First-principles data

- hexagonal CuCaP [P6_3/mmc], Au_Cu, 1 of 8 replaced: DFT (r2SCAN) substitution energy E_sub 0.03 eV
- trigonal Ga3AsSb2 [P3m1], Sn_Ga (next to 1 As and 3 Sb), 1 of 12 replaced: DFT (PBE) substitution energy E_sub 0.84 eV
- WMoSSe3 [P3m1], Ga substituting for W (next to 3 S and 3 Se), 1 in 6: PET-OMat-S+D3(BJ) (machine-learned potential) substitution energy E_sub 3.41 eV
- tetragonal ordered Hf0.5Zr0.5SiO4 [I-4m2], Bi_Hf, 1 of 4 replaced: DFT (r2SCAN) (remark: doubtful: it includes the strain energy of another functional's geometry) substitution energy E_sub 9.52 eV
- trigonal ordered Sn0.5Ge0.25Si0.25 [P3m1], Bi_Sn (next to 4 Ge), 1 of 16 replaced: PBE+D3 (remark: doubtful: it includes the strain energy of another functional's geometry) substitution energy E_sub 0.61 eV
- PbFCl-type zirconium oxide sulfide, Lu_Zr, 1 of 8 replaced: DFT (PBE) (remark: doubtful: it includes the strain energy of another functional's geometry) substitution energy E_sub 0.59 eV
- tetragonal Sn2CGe [P-4m2], P_Ge, 1 of 8 replaced: DFT (PBE) (remark: doubtful) substitution energy E_sub -0.50 eV
- monoclinic PtHfS2Se2 [Pm], Sb_Se (next to 2 Hf and 1 Pt), 1 of 8 replaced: r2SCAN+D3(BJ) substitution energy E_sub 1.69 eV
- V2AlC MAX phase [P63/mmc], Pb substituting for Al, 1 in 8: DFT (PBE) substitution energy E_sub 1.68 eV
- monoclinic ordered Ba0.5Sr0.5FI [P2_1/m], S_F (next to 1 Ba, 2 F and 2 Sr), 1 of 8 replaced: DFT (PBE) (remark: doubtful: it includes the strain energy of another functional's geometry) substitution energy E_sub 5.25 eV
- pyrite-type palladium diselenide, Au_Pd, 1 of 8 replaced: MACE-MPA-0 (machine-learned potential) substitution energy E_sub 0.91 eV
- monoclinic ordered PtSSe0.5Te0.5 [Pm], Sb_Te, 1 of 8 replaced: DFT (PBE) (remark: doubtful: it includes the strain energy of another functional's geometry) substitution energy E_sub 0.07 eV
- trigonal HgCd2S2Se [P3m1], Al_Hg, 1 of 4 replaced: DFT (r2SCAN) (remark: doubtful) substitution energy E_sub -1.31 eV
- trigonal Pt3SnS2Se6 [P3m1], Sb_Se (site 6 of 6), 1 of 24 replaced: PBE+D3(BJ) substitution energy E_sub 0.18 eV
- monoclinic ordered Si1.5Ge0.5C [P2_1], As_C (site 1 of 2), 1 of 8 replaced: revPBE+D3(BJ) (remark: doubtful: it includes the strain energy of another functional's geometry) substitution energy E_sub 1.86 eV
- La2CuAl7 [P4mm], Fe substituting for Cu, 1 in 4: DFT (PBEsol) substitution energy E_sub 0.62 eV
- rhombohedral scandium orthoaluminate [R3], Mn_Sc (site 2 of 2), 1 of 8 replaced: WC (remark: doubtful: it includes the strain energy of another functional's geometry) substitution energy E_sub 5.12 eV
- epsilon-indium(II) selenide, P_Se (site 2 of 2), 1 of 16 replaced: PBE+D3(BJ) substitution energy E_sub 1.53 eV
- Mg3Sb2 [P-3m1], Li substituting for Mg (7-fold site), 1 in 18: PBE+D3 (remark: doubtful: it includes the strain energy of another functional's geometry) substitution energy E_sub -0.08 eV
- zirconium sulfocarbide MAX phase, N_C, 1 of 8 replaced: DFT (LDA) (remark: doubtful: it includes the strain energy of another functional's geometry) substitution energy E_sub -2.08 eV
- CdHgSeTe [R3m], Bi substituting for Se, 1 in 7: PBE+D3 (remark: doubtful: it includes the strain energy of another functional's geometry) substitution energy E_sub 1.90 eV
- hexagonal gallium(III) phosphide, Cd_Ga, -0.75% (0001) epitaxial strain, dopant fraction 1/18: DFT (LDA) (remark: doubtful: it includes the strain energy of another functional's geometry) substitution energy E_sub 1.62 eV
- orthorhombic AlGa3In2Sb6 [Pmm2], Ge_Sb (site 2 of 4), 1 of 12 replaced: SevenNet-0 (machine-learned potential) substitution energy E_sub 0.40 eV
- cubic Cu2Ni [Fm-3m], Al_Ni, 1 of 8 replaced: vdW-DF-cx (remark: doubtful: it includes the strain energy of another functional's geometry) substitution energy E_sub -0.82 eV